Calculated properties

[DFT-PBEsol] rhombohedral NbMo6 (space group R-3): average volume per atom = 16 A^3/atom
[DFT-PBEsol] ZrTiSi, (001) thin film, thickness ≈ 7 Å, indices referred to the ordered cell, Nb substituted for the outermost Zr: work function φ = 4.1 eV
[vdW-DF2] TiTe4, (110) thin film, thickness ~14 Å, S replacing the outermost Te atoms (remark: doubtful): DOS within ~0.2 eV of EF = 0.320 states/eV per atom
[DFT (LDA)] monoclinic Cd5ZnS6 (space group Pm), Al_Cd center (site 1 of 5), substitution level 1/20: calculated width of the largest electronic gap close to EF = 1.075 eV, calculated energy gap between occupied and unoccupied states = 0.000 eV
[DFT-PBEsol] MgGa2 (space group I4/mmm) (remark: without LO-TO splitting): highest optical phonon frequency at Γ = 200 cm-1
[r²SCAN+rVV10] monoclinic Sc6As2S (space group C2/m): E_f = -1.3 eV per atom
[WC] rhombohedral HfZr2Ti4N7 (space group R3m): DOS within ~0.4 eV of EF = 0.383 states/eV per atom
[TM] β-WB(100) surface (space group Cmcm), 9.5 Å thick layer (remark: doubtful: it includes the strain energy of another functional's geometry): specific surface energy = 4.2 J/m²
[DFT (r2SCAN)] monoclinic Be2Zn3SSe4 (space group Cm), neutral V_Be center (next to 2 S and 2 Se), 30-atom cell, chemical potentials of the pure elements: formation energy = 3.7 eV
[rVV10] monoclinic SiS2 (space group P21/c), Pd_Si center, substitution level 1/12: substitutional energy = 3.1 eV
[TM] BaIrRh2In4 (space group R-3m), (10-10) surface, 6.5 Å film: work function φ = 3.7 eV
[hybrid DFT (HSE06)] rhombohedral RbAlSbH(11-20) surface (space group R3m), 4.4 Å thick layer: conduction band minimum below the vacuum level = 1.7 eV
[hybrid DFT (HSE06)] tetragonal CsRbCa2Bi2 (space group P4mm), neutral Bi_i center, 24-atom cell, chemical potentials of the pure elements (remark: doubtful: it includes the strain energy of another functional's geometry): formation energy = 1.3 eV
[DFT (r2SCAN)] Hf5Ti3Mo6 (space group Pm): average volume per atom = 18 A^3/atom
[hybrid DFT (HSE06)] tetragonal Ti2RhPtCu2Al2 (space group P-4m2), neutral V_Pt center, 32-atom cell, chemical potentials of the pure elements (remark: doubtful: it includes the strain energy of another functional's geometry): formation energy = 3.9 eV
[PBEsol+DMFT] Mn2Sn3O8 (space group C2/m), (110) surface, 10.5 Å film: maximum long-time d-shell magnetic moment in the paramagnetic phase = 4.873 μB, maximum equal-time d-shell moment = 4.886 μB
[DFT (LDA)] tetragonal ordered Ta0.5Nb0.5Mo (space group P4/mmm), W_Mo center, 25% W doping: DOS within ~0.4 eV of EF = 0.659 states/eV per atom
[hybrid DFT (HSE06)] TiTaAlC (space group P-6m2), S substituting for C, 1 in 8: substitutional energy = 1.5 eV
[optB88-vdW] monoclinic Zr2VCo2Cu (space group C2/m): calculated band gap = 0.0 eV
[DFT-PBEsol] tetragonal Ir3Rh(100) surface (space group I4/mmm), 5.7 Å thick layer (remark: doubtful): DOS within ~0.2 eV of EF = 1.300 states/eV per atom
[DFT-PBEsol] tetragonal GaNbO4 (space group I-4), Hf_Nb center, substitution level 1/4: calculated width of the largest electronic gap close to EF = 4.848 eV, calculated energy gap between occupied and unoccupied states = 0.000 eV
[mTASK] CaMn4Al8 (space group Immm), neutral Al vacancy (12-fold site), 26-atom cell: DOS within ~0.4 eV of EF = 0.434 states/eV per atom, spin polarization around the Fermi energy = -41.91 %, total spin moment per cell = 26.2 μB, maximum spin magnetic moment on a single atom = 3.623 μB
[hybrid DFT (HSE06)] MgSc2Ni (space group P4/mmm), Zn substituting for Mg, 1 in 8: substitutional energy = -0.2 eV
[DFT-PBEsol] triclinic Ge2SnSiO8 (space group P-1): average volume per atom = 10 A^3/atom